DFT results

CCSD(T) on pairs of molecules (with Hartree-Fock, MP2 and D4 for the rest) predicts that GeBr$_2$F$_2$ [C2/c] has a crystal lattice energy calculated with CCSD(T) of 49.5 kJ/mol.
CCSD(T) on pairs of molecules (with Hartree-Fock, MP2 and D4 for the rest) gives tetraarsenic tetraselenide [P2$_1$/c] a crystal lattice energy calculated with CCSD(T) of 152.8 kJ/mol.